| Compound | Space group | Case | Functional | Remark | Result |
|---|---|---|---|---|---|
| ZnCd₃S₂TeSe | Pm | superlattice, 2/2 stacking | PBE | - | density 5.037 g/cm³; mean distance to the nearest neighbour 2.548 Å; lattice constant a 7.047 Å; lattice constant b 4.259 Å; lattice constant c 14.79 Å; β of the conventional cell 90.00 ° |
| FeCuNi2 | P2/m | - | EAM (force field) | - | elastic Debye temperature 404.1 K |
| CrVW₂N₄ | P2/m | superlattice, 1/1 stacking | PET-OMat-S (machine-learned potential) | - | volume 9.4 Å³/atom |
| TaLi₂SbS₆ | R3 | superlattice, 1/1 stacking | PBEsol | - | volume 19.1 Å³/atom |
| Al₄IrNiCo₂ | P4/mmm | superlattice, 1/1 stacking | TPSS | - | density of states within about 0.4 eV of the Fermi level 0.399 states/eV per atom; spin polarisation near the Fermi level 13.11 % |
| In₂Al₂P₂BiSb | Pm | superlattice, 3/3 stacking | PBE | - | mean distance from Sb to its 4 nearest neighbours 2.746 Å; mean distance from Bi to its 4 nearest neighbours 2.807 Å |
| CoFe₂Ni | P6̄m2 | - | PBE | - | formation energy 0.06 eV/atom |
| PtInNb₆ | Pm3̄ | superlattice, 1/1 stacking | SevenNet-l3i5 (machine-learned potential) | - | formation energy -0.19 eV/atom |
| LuCsSeS | P2₁/m | superlattice, 2/2 stacking | r2SCAN | - | formation energy -2.02 eV/atom |
| InGaAsBi | Pmm2 | - | PET-MAD-S 1.6 (machine-learned potential) | - | bulk modulus 47 GPa |
| MoWS₂Te₂ | P3m1 | - | r²SCAN+rVV10 | - | hole mass (harmonic mean over directions) 0.894 m_e |
| Sn₃HfS₈ | Cm | - | PBE+D3(BJ) | - | lattice constant a 24.11 Å; lattice constant b 3.645 Å; lattice constant c 6.354 Å; density 4.864 g/cm³; mean distance to the nearest neighbour 2.564 Å; β of the conventional cell 104.7 ° |
| Nb₆InMg | Pm3̄ | superlattice, 1/1 stacking | LAK | doubtful: the average over energy may be far from the value at the Fermi level itself, and can even change the other way | density of states within about 0.4 eV of the Fermi level 1.215 states/eV per atom |
| Cd₂AsH | P4/mmm | - | HSE06 | - | calculated band gap 0.00 eV |
| BiMg₂Li₂As | P2₁/m | superlattice, 4/4 stacking | PBE | doubtful: it includes the strain energy of another functional's geometry | formation energy -0.51 eV/atom |
| AuCu₂Ag | P3m1 | - | LAK | - | density of states within about 0.4 eV of the Fermi level 0.273 states/eV per atom |